Q: What does HSE06 with spin–orbit coupling give for the Zn0.6875Mg0.3125Se–ZnS0.5Te0.5 heterointerface on GaAs(001)?
A: The conduction band step from Zn0.6875Mg0.3125Se to ZnS0.5Te0.5 is 0.357 eV, the valence band step from ZnS0.5Te0.5 to Zn0.6875Mg0.3125Se is -0.794 eV, the theoretical band gap of Zn0.6875Mg0.3125Se is 2.59 eV and the theoretical band gap of ZnS0.5Te0.5 is 2.15 eV.

Q: What does r2SCAN+rVV10 with HSE06 band edges give for a MgAl2Se4(0001)/Sr3P4(010) heterostructure?
A: The valence band step from Sr3P4 to MgAl2Se4 is -1.43 eV and the conduction band step from Sr3P4 to MgAl2Se4 is -0.973 eV.